DFT results

With rMS-RPBEl, we obtain for a Ni₂V₃(110) slab (space group I4/mmm) (7.0 Å thick film) an electron work function of 4.13 eV.
With rev-vdW-DF2, we obtain for the (010) surface of Ta4Ga2N (space group Pbam) (14.7 Å film) an electron work function of 4.59 eV.
Calculations on the (001) surface of FePt2 (space group I4/mmm) (17.0 Å film) with DFT-PBEsol yield an electron work function of 5.27 eV.
With DFT (LDA), we obtain for the (100) surface of CaTi2N3 (space group Immm) (9.9 Å film) an electron work function of 2.23 eV.
With DFT-r2SCAN, we obtain for a (100)-oriented film of Ni₂YSb₂ (film thickness ~9 Å, plane indexed on the ordered lattice, Fe replacing the outermost Ni atoms) an electron work function of 4.21 eV.
Calculations on a Mo₅W₄Ta(110) slab (space group P4/mmm) (8.9 Å thick film) with DFT-r2SCAN yield an electron work function of 4.72 eV.
With DFT-r2SCAN, we obtain for the (001) surface of WPd4 (space group I4/m) (9.6 Å film) an electron work function of 4.88 eV.
With DFT (LDA), we obtain for a Cd₂Hg(001) slab (space group I4/mmm) (8.7 Å thick film) an electron work function of 4.20 eV.
With DFT (LDA), we obtain for the (11-20) surface of BaAu3Si (space group R3m) (6.8 Å film) (remark: doubtful: the cells may differ in a second way, such as a distortion that only some of them made, so their differences needn't come from the stated change) an electron work function of 3.52 eV.
Calculations on a Hf₅C₄N(010) slab (space group Immm) (9.2 Å thick film) with DFT-r2SCAN yield an electron work function of 3.40 eV.
With BEEF-vdW, we obtain for a Ga₃Pd₂RhSc₃(10-10) slab (space group P-62m) (19.0 Å thick film) an electron work function of 4.01 eV.
With DFT-HSE06, we obtain for a (10-10)-oriented film of Ni₃V (thickness ≈ 8 Å, Pd substituted for the outermost Ni) an electron work function of 5.01 eV.